Computed values

We ran DFT-PBEsol on Al on Mo's site in a stack of monoclinic HfO2(010) between Mo(110) electrodes (in the electrode's outer plane at interface 1, at a site bonded to 10 Mo + 1 O, 9.4×10¹³ per cm²) (remark: one site in one model) and found that its atoms-in-molecules (AIM) net charge on the aluminum atom is 1.11 e.

We ran DFT-HSE06 on Al on Pt's site in a stack of monoclinic HfO2(010) between Pt(111) electrodes (site in the electrode's interface layer (interface 1), CN(O) = 1, CN(Pt) = 9, 9.4×10¹³ cm⁻²) (remark: one site in one model; run without spin) and found that its atoms-in-molecules (AIM) net charge on the aluminum atom is 2.25 e.

We ran r2SCAN+rVV10 on a top Al atom (originally bonded to 5 F) carrying 1 CH3CN on α-AlF3(01-12) at its fivefold site (1.92 nm² cell) and found that its atoms-in-molecules (AIM) Bader charge of Al is 2.65 e, its summed ligand Bader charge is 0.06 e, its outward movement of the Al atom is 0.19 Å, its d_min(Al–surface) is 1.78 Å and its N_b(Al–surface), remaining is 5.

When a top Al atom (originally bonded to 3 O and 3 F) carrying 2 OH (the surface has 2 F fewer) on surface-fluorinated α-Al2O3(0001), 15.3 F nm⁻² (surface area of 1.37 nm² per cell) is calculated with r2SCAN+rVV10, the atoms-in-molecules (AIM) Bader charge of Al is 2.61 e, the summed ligand Bader charge is -1.69 e, the outward movement of the Al atom is 0.05 Å, the d_min(Al–surface) is 1.77 Å and the N_b(Al–surface), remaining is 4.

When an Al-on-As substitution (Al_As) in monoclinic diarsenic triselenide (space group P21/c, monoclinic) (4e site, 3-fold Se coordination, ⟨d⟩ = 2.42 Å) is calculated with r2SCAN+rVV10, the Bader charge on Al for defect charge state q = 0 is 2.21 e and the Bader charge on Al for defect charge state q = -2 is 2.19 e.

When an Al interstitial defect (Al_i) in ZnTe (zinc telluride) (space group F-43m, cubic) is calculated with r2SCAN+rVV10 (remark: the guest may have taken a host atom's site; this charge state isn't settled), the Bader charge on Al for defect charge state q = +2 is 1.98 e and the Bader charge on Al for defect charge state q = +1 is 1.98 e.

We ran r2SCAN+rVV10 on an Al interstitial defect (Al_i) in ordered GeSe0.75S0.25 (space group P-1, triclinic) (alloy with an ordered atomic arrangement) and found that its Bader charge on Al for defect charge state q = +3 is 2.27 e and its Bader charge on Al for defect charge state q = +1 is 2.19 e.

We ran DFT-PBEsol on Al on Ti's site in a stack of monoclinic HfO2(010) between TiN(001) electrodes (site in the electrode's interface layer (interface 1), CN(N) = 5, CN(O) = 1, 9.4×10¹³ cm⁻²) (remark: one site in one model) and found that its atoms-in-molecules (AIM) net charge on the aluminum atom is 2.48 e.

When an Al-on-Ti substitution (Al_Ti) in rutile (titanium(IV) oxide) is calculated with DFT-r2SCAN (remark: this charge state isn't settled), the Bader charge on Al for defect charge state q = +1 is 2.60 e.

We ran r2SCAN+rVV10 on a top Al atom (originally bonded to 4 F and 2 O) carrying 2 H (the surface has 2 F fewer) on AlOF in the amorphous phase (surface: rebuilt, cell area: 1.39 nm²) (remark: a state may be metastable; one site of one small amorphous model) and found that its atoms-in-molecules (AIM) Bader charge of Al is 2.51 e, its summed ligand Bader charge is -1.52 e, its outward movement of the Al atom is 0.02 Å, its d_min(Al–surface) is 1.83 Å and its N_b(Al–surface), remaining is 4.

When an Al-on-Si substitution (Al_Si) in Si2CN4 (silicon carbodiimide nitride) (space group Aea2, orthorhombic) is calculated with DFT-r2SCAN, the Bader charge on Al for defect charge state q = -1 is 2.54 e.

When an Al-on-Cu substitution (Al_Cu) in cuprite red copper oxide is calculated with DFT-r2SCAN, the Bader charge on Al for defect charge state q = +2 is 2.23 e, the Bader charge on Al for defect charge state q = +1 is 1.95 e and the Bader charge on Al for defect charge state q = 0 is 1.70 e.

We ran DFT-r2SCAN on an Al-on-Ba substitution (Al_Ba) in tetragonal barium metatitanate (space group P4mm, tetragonal) (remark: the perfect host is probably unstable at 0 K) and found that its Bader charge on Al for defect charge state q = +1 is 2.55 e.

When Al on Ti's site in a stack of amorphous HfO2 and amorphous SiO2 between TiN(001) electrodes with 1.7 more O per nm² (in the electrode's outer plane at interface 1 (with the amorphous HfO2), at a site bonded to 5 N + 1 O, 8.6×10¹³ per cm²) is calculated with DFT-HSE06 (remark: one site in one model), the atoms-in-molecules (AIM) net charge on the aluminum atom is 2.54 e.

We ran DFT-r2SCAN on an Al-on-Ta substitution (Al_Ta) in LiNbO3-type lithium metatantalate (remark: this charge state isn't settled) and found that its Bader charge on Al for defect charge state q = +3 is 2.59 e, its Bader charge on Al for defect charge state q = +2 is 2.60 e, its Bader charge on Al for defect charge state q = +1 is 2.60 e and its Bader charge on Al for defect charge state q = -2 is 2.61 e.

When an Al interstitial defect (Al_i) in α-quartz germanium(IV) oxide (space group P3121, trigonal) is calculated with DFT-r2SCAN, the Bader charge on Al for defect charge state q = +3 is 2.59 e and the Bader charge on Al for defect charge state q = +1 is 2.59 e.

When Al on Ta's site in a stack of amorphous HfO2 between TaN(001) electrodes with 4.8 more O per nm² (in the electrode's outer plane at interface 1, at a site bonded to 5 N + 1 O, 8.0×10¹³ per cm²) is calculated with LAK (remark: one site in one model), the atoms-in-molecules (AIM) net charge on the aluminum atom is 2.54 e.

When Al substituting for N in a stack of orthorhombic Hf0.5Zr0.5O2 sandwiched between TiN(111) electrodes (interface 1, first electrode layer from the oxide, 6 titanium neighbours, N = 6.3×10¹³ cm⁻²) is calculated with DFT-HSE06 (remark: one site in one model; the defect moves or rebonds away from this site; includes another atom's leaving its site; includes a false magnetism of the electrode), the atoms-in-molecules (AIM) net charge on the aluminum atom is 0.53 e.

When an Al interstitial defect (Al_i) in FeSi-type ruthenium monosilicide (space group P213, cubic) is calculated with DFT-r2SCAN (remark: may be far off, from a poor partition), the Bader charge on Al for defect charge state q = +3 is 2.21 e and the Bader charge on Al for defect charge state q = +2 is 2.21 e.

We ran DFT-r2SCAN on an Al interstitial defect (Al_i) in beta-trisilicon tetranitride (space group P63/m, hexagonal) (remark: the guest may have taken a host atom's site; may be far off, from a poor partition) and found that its Bader charge on Al for defect charge state q = 0 is 2.52 e and its Bader charge on Al for defect charge state q = -1 is 2.52 e.

We ran DFT-r2SCAN on an Al interstitial defect (Al_i) in tetragonal zirconium(IV) oxide and found that its Bader charge on Al for defect charge state q = +3 is 2.58 e and its Bader charge on Al for defect charge state q = +1 is 2.57 e.

We ran DFT-r2SCAN on an Al interstitial defect (Al_i) in ferroelectric orthorhombic hafnium(IV) oxide and found that its Bader charge on Al for defect charge state q = +3 is 2.58 e, its Bader charge on Al for defect charge state q = +1 is 1.85 e and its Bader charge on Al for defect charge state q = -1 is 1.93 e.

We ran LAK on substitutional Al_Ta in the a-Al2O3-based stack between TaN(001) electrodes, O excess 4.8 nm⁻² (site in the electrode's interface layer (interface 1), CN(N) = 5, CN(O) = 1, 8.0×10¹³ cm⁻²) (remark: one site in one model) and found that its atoms-in-molecules (AIM) net charge on the aluminum atom is 2.53 e.

When an Al interstitial defect (Al_i) in zinc-blende gallium(III) antimonide (space group F-43m, cubic) is calculated with r2SCAN+rVV10, the Bader charge on Al for defect charge state q = +1 is 0.67 e.

We ran DFT-PBEsol on substitutional Al_Ti in the a-Ta2O5-based stack between TiN(001) electrodes, O excess 5.2 nm⁻² (site in the electrode's interface layer (interface 1), CN(N) = 5, CN(O) = 1, 8.6×10¹³ cm⁻²) (remark: one site in one model) and found that its atoms-in-molecules (AIM) net charge on the aluminum atom is 2.47 e.

When Al_Ti in the TiN(001)/a-Al2O3/TiN(001) stack (site in the electrode's interface layer (interface 1), CN(N) = 5, CN(O) = 1, 8.6×10¹³ cm⁻²) is calculated with DFT-HSE06 (remark: one site in one model), the atoms-in-molecules (AIM) net charge on the aluminum atom is 2.53 e.

When interstitial Al in 3C-SiC (space group F-43m) is calculated with DFT-r2SCAN, the Bader charge on Al for defect charge state q = +3 is 2.48 e and the Bader charge on Al for defect charge state q = +2 is 2.47 e.

When an Al interstitial defect (Al_i) in zinc-blende boron monophosphide (space group F-43m, cubic) is calculated with DFT-r2SCAN, the Bader charge on Al for defect charge state q = +3 is 2.46 e, the Bader charge on Al for defect charge state q = +2 is 2.42 e, the Bader charge on Al for defect charge state q = +1 is 2.39 e and the Bader charge on Al for defect charge state q = 0 is 2.38 e.

When an Al-on-Zn substitution (Al_Zn) in inverse spinel dizinc stannate (space group P4122, tetragonal) (Wyckoff 4a site, 6-fold coordinated by O, mean neighbour distance 2.13 Å) is calculated with DFT-r2SCAN, the Bader charge on Al for defect charge state q = +1 is 2.59 e.

We ran r2SCAN+rVV10 on Al on Bi's site in alpha-Bi2Te3 and found that its Bader charge on Al for defect charge state q = 0 is 1.82 e.

We ran DFT-r2SCAN on an Al interstitial defect (Al_i) in zinc-blende gallium monophosphide and found that its Bader charge on Al for defect charge state q = +3 is 2.28 e and its Bader charge on Al for defect charge state q = -1 is 1.55 e.

When Al on Ti's site in a stack of amorphous HfO2 between Ti3AlC(001) electrodes (in the electrode's outer plane at interface 1, at a site bonded to 4 Al + 1 C + 1 O, 7.2×10¹³ per cm²) is calculated with LAK (remark: one site in one model), the atoms-in-molecules (AIM) net charge on the aluminum atom is 1.52 e.